Simulation summary

formula  space group  system  method  remark  mean electron mass [electron masses]
rhombohedral BiCuF4  R-3m  at 5 GPa  GGA-PBE  doubtful  1.02
HfZrSiO6  P3m1  -  PBEsol+U  -  1.47
cubic ZrBaO3  -  +1.2% uniaxial strain along [111]  GGA-PBEsol  -  0.48
trigonal GaIn3S4  P3m1  -  PBE+D3(BJ)  -  0.16
rhombohedral ZnMgSe2  R3m  -  GGA-PBEsol  -  0.13
tetragonal Zr2SrBaO6  P4/mmm  -  GGA-PBEsol  -  0.49
monoclinic Rb2GeSe3  C2/m  -  GGA-PBEsol  -  0.94
rhombohedral Cd4S3Se  R3m  +2% biaxial strain in the (0001) plane, other dimensions held  GGA-PBE  -  0.09
trigonal Al3P2As  P3m1  -  r²SCAN  -  0.32
NaLaTi2O6  P4/mmm  -  TPSS  -  0.62
monoclinic Pt2Sn2S7Se  Cm  -  r2SCAN+D3(BJ)  -  0.52
phenacite-type Ge3N4  -  +2% biaxial strain in the (0001) plane  GGA-PBE  -  0.20
2H-ScCuO2  P6_3/mmc  -3% biaxial strain in the (0001) plane  GLLB-SC  -  0.73
orthorhombic Sr2SCl2  Ibam  -  GGA-PBE  -  0.46
ferroelectric orthorhombic ZrO2  -  +1% biaxial strain in the (100) plane  LDA  doubtful  1.63
tetragonal Zn3Mg2O5  I-4m2  -1.5% uniaxial strain along [001]  GGA-PBEsol  doubtful: the differences between the cells may be largely numerical noise or rounding  0.24